{"formula": "TiSi", "sg": "Pnma", "case": "Li on Si's site, rich limits set by the pure elements or spontaneous vacancies, ignoring other compounds", "xc": "PBEsol on r2SCAN geometries", "remark": "not checked against measurements", "solution energy of Li under Ti-rich conditions, relative to bulk Li [eV]": 0.60, "solution energy of Li under Si-rich conditions, relative to bulk Li [eV]": 2.31}
{"formula": "hydroxylated monoclinic HfO2(-111), with 2.3 terminal OH, 2.3 bridging OH and 2.3 H2O per nm²", "case": "reaction O-H* + HfCl4 → O-HfCl3* + HCl (first ligand exchange), 1.31 nm² cell", "xc": "RPBE//r2SCAN+rVV10", "remark": "not checked against measurements", "ΔE from infinitely separated reactants to infinitely separated products for the best of the sites tested [eV]": -0.32}
{"formula": "Si-doped GaAlAs2 (P-4m2, 1.4×10²¹ cm⁻³, 12.5% of Al sites substituted)", "case": "ordered alloy, neutral dopants in a periodic supercell, undoped r2SCAN lattice parameters, without SOC", "xc": "r²SCAN", "remark": "the same calculation in HSE06 missed its lab check; the sampled k-points may miss some valleys", "Fermi level position above the VBM [eV]": 1.933, "blue shift of the absorption edge [eV]": 0.437, "electron optical effective mass [mₑ]": 0.374, "ωp (unscreened) [eV]": 2.25}
{"formula": "Ru", "sg": "P63/mmc", "case": "(0001) cleavage through a layer of substitutional Pb on Ru sites, 1 Pb per 4 primitive in-plane unit cells (planar density 3.95 × 10¹⁴ cm⁻²), electrically neutral cell, fracture plane between layers initially 2.13 Å apart", "xc": "RPBE on rescaled r2SCAN geometries", "remark": "not checked against measurements; may be of another magnetic state", "relaxed W_sep (total for the two surfaces) [J/m^2]": 2.74}
{"formula": "amorphous In-Zn oxide (In:Zn = 1:3)", "case": "O atom (bonded to 3 In and 1 Zn; to 2 In and 2 Zn without the defect; 3.14 Å from the defect) at an O vacancy (charge 0; the missing O was bonded to 3 In and 1 Zn; nearest metals In at 1.8 Å, In at 2.0 Å, Zn at 2.5 Å, In at 2.7 Å and In at 3.5 Å)", "xc": "r²SCAN", "remark": "not checked against measurements; a learned potential made the glass; it may ionize in a larger cell; with the core hole its sign may differ", "O 1s XPS binding energy shift (initial-state approximation) referenced to the mean of all O sites in the defect-free film [eV]": -0.16, "O 1s binding energy shift in the initial-state approximation, relative to the same atom without the defect [eV]": -0.12}
{"formula": "rutile TiO2", "sg": "P42/mnm", "case": "Al incorporated on the Ti sublattice adjacent to Mg incorporated on the Ti sublattice, charge 0, spin 1/2, about C1 symmetry, nucleus: Al with 6 O at 1.77 to 2.04 Å, part of the defect, 2.04 Å from the atom with the most spin", "xc": "HSE", "remark": "a lower, rearranged state exists; the isotropic part lacks core polarization", "principal ²⁷Al hyperfine coupling of smallest magnitude [MHz]": -6.45, "intermediate-magnitude principal value of the ²⁷Al hyperfine tensor [MHz]": -9.75, "largest-magnitude principal component of A(²⁷Al) [MHz]": -9.94}
{"formula": "bixbyite In2O3", "sg": "Ia-3", "case": "Hf incorporated on the In sublattice adjacent to an O interstitial, most stable geometry for each charge state", "xc": "DD-r2SCAN", "remark": "the pair may not be bound; the supercell may bias an open shell's anisotropy; not checked against measurements", "lowest principal value of the elastic dipole tensor for q = +2, EF = E_VBM (positive = expansive) [eV]": 8.6, "intermediate principal component of the defect elastic dipole in charge state +2, Fermi energy at the valence-band maximum, positive for a defect that expands the host [eV]": 9.7, "largest elastic dipole eigenvalue at charge +2, Fermi energy at the valence-band maximum (positive if the lattice expands) [eV]": 15.1}
{"formula": "amorphous oxide of In and Ga in the atomic ratio 1:5", "case": "O atom (bonded to 3 Ga; 2.80 Å from the defect) at an O vacancy with two H 4.2 and 7.2 Å away (charge +2; as one H on metal and a hydroxyl; the missing O was bonded to 3 Ga; the metals nearest to the vacant site are Ga at 1.9 Å, Ga at 2.2 Å, Ga at 2.3 Å, Ga at 3.0 Å and Ga at 3.0 Å)", "xc": "r²SCAN", "remark": "such values missed their lab check; a learned potential made the glass", "electric quadrupole coupling constant C_Q of the O-17 nucleus [MHz]": 5.05, "EFG tensor asymmetry": 0.62}